According to r2SCAN meta-GGA, interstitial Au in diamond cubic Si [Fd-3m] (charge +1) (remark: such values missed their lab check; one k-point can split like atoms by about 0.3 eV; the frozen core may make Si's shifts 10 to 20% too large) has a mean initial-state Si 2p binding energy shift of 4 atoms at 2.4 Å from the defect centre, relative to the pristine crystal of 0.72 eV, a mean initial-state Si 2p binding energy shift of 2 atoms at 2.5 Å from the defect centre, relative to the pristine crystal of 0.70 eV, a mean initial-state Si 2p binding energy shift of 2 atoms at 3.5 Å from the defect centre, relative to the pristine crystal of 0.38 eV, a mean initial-state Si 2p binding energy shift of 6 atoms at 3.6 Å from the defect centre, relative to the pristine crystal of 0.30 eV and an initial-state shift in Si 2p core-electron binding energy (ΔCEBE) from its perfect-crystal value, for a single atom 4.6 Å from the defect center of 0.34 eV.

According to r2SCAN meta-GGA, a native carbon interstitial in 4H-silicon carbide (4H structure, charge state +2, at the carbon site coordinated by 4 silicon atoms at 1.89 Å) (remark: such values missed their lab check; the frozen core may make Si's shifts 10 to 20% too large) has a mean initial-state Si 2p binding energy shift of 2 atoms at 1.9 Å from the defect centre, relative to the pristine crystal of 1.27 eV, a mean initial-state Si 2p binding energy shift of 2 atoms at 2.6 Å from the defect centre, relative to the pristine crystal of 1.23 eV and a mean initial-state Si 2p binding energy shift of 2 atoms at 3.1 Å from the defect centre, relative to the pristine crystal of 0.74 eV.

At the r2SCAN meta-GGA level, a pair made of a native oxygen interstitial and a zirconium-on-silicon substitution in α-quartz silica (net charge -2 e) (remark: such values missed their lab check; the frozen core may make Si's shifts 10 to 20% too large) shows an initial-state shift in Si 2p core-electron binding energy (ΔCEBE) from its perfect-crystal value, for a single atom 1.4 Å from the defect center of -2.14 eV, an initial-state shift in Si 2p core-electron binding energy (ΔCEBE) from its perfect-crystal value, for a single atom 3.3 Å from the defect center of -1.41 eV and an initial-state shift in Si 2p core-electron binding energy (ΔCEBE) from its perfect-crystal value, for a single atom 3.8 Å from the defect center of -1.90 eV.